Simulation summary

[DFT (r2SCAN)] LaNi₂Si (R-3m): centroid of the La-projected phonon DOS = 89 cm^-1, centroid of the Ni-projected phonon DOS = 178 cm^-1, centroid of the Si-projected phonon DOS = 284 cm^-1